Simulation summary

| compound | case | theory | remark | log10 of the high-pressure rate constant in s⁻¹ (200 °C) | log10 of the high-pressure rate constant in s⁻¹ (300 °C) | log10 of the high-pressure rate constant in s⁻¹ (400 °C) |
|---|---|---|---|---|---|---|
| gas-phase reaction As(nPr)3 → AsH(nPr)2 + propene | - | transition-state theory on ωB97M-V//PBE0-D3(BJ) | not checked against measurements | -17.2 | -11.7 | -7.9 |
| gas-phase reaction Zr(NiPr2)4 → Zr(NHiPr)(NiPr2)3 + propene | - | transition-state theory on ωB97M-V//PBE0-D3(BJ) | not checked against measurements | -17.2 | -11.9 | -8.1 |
| the gas-phase reaction SiH3(CH2tBu) → SiH2 + neopentane | - | transition-state theory on CCSD(T)//PBE0-D3(BJ) | not checked against measurements | -18.0 | -12.4 | -8.5 |
| gas-phase reaction ZnH(OiPr) → Zn + iPrOH | - | transition-state theory on CCSD(T)//PBE0-D3(BJ) | not checked against measurements | -14.7 | -9.7 | -6.1 |
| the gas-phase reaction SbH2(iBu) → SbH3 + Me2C=CH2 | - | transition-state theory on PBE0-D3(BJ) | not checked against measurements | -12.1 | -7.6 | -4.4 |
| gas-phase reaction Ti(C5Me5)H(OMe)2 → Ti(C5Me5)(OMe) + MeOH | - | transition-state theory on PBE0-D3(BJ) | not checked against measurements; the saddle lies below the separated products; the products need a change of spin | -11.2 | -6.9 | -3.8 |
| the gas-phase reaction SiCl3(NHiPr) → SiCl3(NH2) + propene | - | transition-state theory on r2SCAN-D4//PBE0-D3(BJ) | not checked against measurements | -16.3 | -11.1 | -7.4 |
| gas-phase reaction Ti(OMe)3(OiPr) → Ti(OH)(OMe)3 + propene | - | transition-state theory on PBE0-D3(BJ) | not checked against measurements | -14.0 | -9.2 | -5.7 |
| gas-phase reaction Mg(OiPr)2 → MgH(OiPr) + Me2CO | - | transition-state theory on ωB97M-V//PBE0-D3(BJ) | not checked against measurements; the saddle lies below the separated products | 0.5 | 2.9 | 4.5 |
| the gas-phase reaction BiH2(OEt) → BiH2(OH) + C2H4 | - | transition-state theory on ωB97M-V//PBE0-D3(BJ) | not checked against measurements | -14.7 | -9.7 | -6.2 |
| gas-phase reaction IrHF4 → IrF3 + HF | - | transition-state theory on ωB97M(2)//PBE0-D3(BJ) | not checked against measurements; spin-orbit coupling is treated only roughly; a ground state's spin is unsure | 6.2 | 7.5 | 8.4 |
| gas-phase reaction HfCl3(NHMe) → HfHCl3 + HN=CH2 | - | transition-state theory on PBE0-D3(BJ) | not checked against measurements; the saddle lies below the separated products | -9.5 | -5.1 | -2.4 |
| gas-phase reaction Si(nBu)(OMe)3 → SiH(OMe)3 + C4H8 | C4H8: 1-butene | transition-state theory on ωB97M-V//PBE0-D3(BJ) | not checked against measurements | -23.4 | -17.1 | -12.6 |
| gas-phase reaction Sn(OiPr)2 → Sn(OH)(OiPr) + propene | - | transition-state theory on ωB97M-V//PBE0-D3(BJ) | not checked against measurements | -14.5 | -9.5 | -5.9 |
| gas-phase reaction BiH2(OMe) → BiH3 + HCHO | - | transition-state theory on r2SCAN-D4//PBE0-D3(BJ) | not checked against measurements | -9.4 | -5.4 | -2.6 |
| gas-phase reaction AsH2Cl → AsH + HCl | - | transition-state theory on ωB97M-V//PBE0-D3(BJ) | not checked against measurements; spin-contaminated; the products need a change of spin | -11.6 | -7.1 | -3.9 |
| the gas-phase reaction TiCl3(NEt2) → TiCl3(NHEt) + C2H4 | - | transition-state theory on r2SCAN-D4//PBE0-D3(BJ) | not checked against measurements | -16.6 | -11.3 | -7.5 |
| gas-phase reaction Ga(NiPr2)3 → Ga(NHiPr)(NiPr2)2 + propene | - | transition-state theory on PBE0-D3(BJ) | not checked against measurements | -15.8 | -10.7 | -7.1 |
| gas-phase reaction BMe2(NHEt) → BMe2(NH2) + C2H4 | - | transition-state theory on ωB97M(2)//PBE0-D3(BJ) | not checked against measurements | -26.3 | -19.3 | -14.4 |
| gas-phase reaction Sc(NEtMe)3 → ScH(NEtMe)2 + MeN=CHMe | - | transition-state theory on r2SCAN-D4//PBE0-D3(BJ) | not checked against measurements; the saddle lies below the separated products | -0.4 | 3.2 | 5.7 |
| gas-phase reaction Mo(NMe2)4 → MoH(NMe2)3 + MeN=CH2 | - | transition-state theory on PBE0-D3(BJ) | not checked against measurements; the saddle lies below the separated products; a ground state's spin is unsure; the products need a change of spin | 0.0 | 2.4 | 4.1 |
| the gas-phase reaction Y(vinyl)3 → YH(vinyl)2 + C2H2 | - | transition-state theory on PBE0-D3(BJ) | not checked against measurements; the saddle lies below the separated products | -5.9 | -1.8 | 1.0 |
| gas-phase reaction TeHMe → Te + CH4 | - | transition-state theory on PBE0-D3(BJ) | not checked against measurements; the products need a change of spin | -5.1 | -1.9 | 0.3 |
| gas-phase reaction Be(OiPr)2 → Be(OH)(OiPr) + propene | - | transition-state theory on r2SCAN-D4//PBE0-D3(BJ) | not checked against measurements | -13.7 | -8.9 | -5.5 |
| gas-phase reaction SiF3(NiPr2) → SiF3(NHiPr) + propene | - | transition-state theory on ωB97M-V//PBE0-D3(BJ) | not checked against measurements | -18.9 | -13.2 | -9.2 |
| gas-phase reaction BCl2(NHMe) → BHCl2 + HN=CH2 | - | transition-state theory on r2SCAN-D4//PBE0-D3(BJ) | not checked against measurements | -16.9 | -11.6 | -8.0 |
| gas-phase reaction GeH3(nPr) → GeH4 + propene | - | transition-state theory on PBE0-D3(BJ)//ωB97M-V | not checked against measurements | -22.4 | -16.2 | -11.8 |
| gas-phase reaction AlH2(iPr) → AlH3 + propene | - | transition-state theory on PBE0-D3(BJ) | not checked against measurements; the saddle lies below the separated products | 0.7 | 2.8 | 4.3 |
| gas-phase reaction In(NEt2) → InH + EtN=CHMe | - | transition-state theory on CCSD(T)//PBE0-D3(BJ) | not checked against measurements; the saddle lies below the separated products | 0.4 | 2.8 | 4.5 |
| gas-phase reaction S(OEt)2 → S(OH)(OEt) + C2H4 | - | transition-state theory on r2SCAN-D4//ωB97M-V | not checked against measurements | -8.8 | -4.8 | -2.0 |
| gas-phase reaction Ga(OEt)3 → Ga(OH)(OEt)2 + C2H4 | - | transition-state theory on CCSD(T)//PBE0-D3(BJ) | not checked against measurements | -14.9 | -9.8 | -6.2 |
| the gas-phase reaction Ge(nPr)Cl3 → GeHCl3 + propene | - | transition-state theory on r2SCAN-D4//PBE0-D3(BJ) | not checked against measurements | -21.4 | -15.3 | -11.0 |